With r²SCAN, we obtain for a Ti substitutional on In paired with the O self-interstitial in bixbyite In2O3 (#206) (charge -1, on the In site with 6 O at 2.13 to 2.23 Å) (remark: such values missed their lab check, which had only other elements) an initial-state shift in In 3d core-electron binding energy (ΔCEBE) from its perfect-crystal value, for a single atom 2.7 Å from the defect center of -0.49 eV, an initial-state shift in In 3d core-electron binding energy (ΔCEBE) from its perfect-crystal value, for a single atom 2.8 Å from the defect center of -0.48 eV, an initial-state shift in In 3d core-electron binding energy (ΔCEBE) from its perfect-crystal value, for a single atom 3.0 Å from the defect center of -0.15 eV and an initial-state shift in In 3d core-electron binding energy (ΔCEBE) from its perfect-crystal value, for a single atom 3.2 Å from the defect center of -0.33 eV.